{"formula": "TiFeIrIn", "sg": "F-43m", "xc": "OFR2", "calculated bandgap [eV]": 0.00}
{"formula": "ZrSnS4", "sg": "Pmc21", "case": "sheet, 1 layer", "xc": "GW (G0W0@r2SCAN)", "calculated bandgap [eV]": 1.95}